Simulation summary

Crystal	Case	Method	Remark	Q⊥ (E_f + Em) for diffusion perpendicular to [11-1], stoichiometric crystal at 300 °C [eV]
Mo-site vacancy on the Si-terminated (112) surface of C11b MoSi2	topmost atoms moved to the most favorable positions found, as-cut periodicity retained	r2SCAN meta-GGA	this method missed its lab check on pure metals' adatoms; its lowest form is Si vacancy plus Mo vacancy plus Si adatom; a lower path may exist; a lower form of the defect may exist; may depend on the cell's size; uses lower magnetic states in which it wasn't relaxed; this form of the face wouldn't be stable in equilibrium; may not be converged with the cell's size	5.67